First-principles data

Formula & Space group & Theory & Remark & Formation energy from the elements [eV atom⁻¹] \\
\hline
Ti₆HfCN₆ & No. 160 & DFT (r2SCAN) & - & -1.81 \\
Sc2RuCo & P4/mmm & optB86b-vdW & doubtful: it includes the strain energy of another functional's geometry & -0.47 \\
ZrCoSi & No. 11 & MACE-MPA-0 (machine-learned potential) & - & -0.83 \\
YHf₂Rh₃ & No. 123 & PET-OMat-S (machine-learned potential) & - & -0.88 \\